Simulation summary

Formula & Symmetry & Theory & Mean Co-site bond distance (CN = 6) [Å] \\
\hline
monoclinic Co1 P1 Se4 & C2/m & r²SCAN+rVV10 & 2.367 \\
monoclinic Co1 Sn1 Te1 & P2$_1$/c & DFT-r2SCAN & 2.559 \\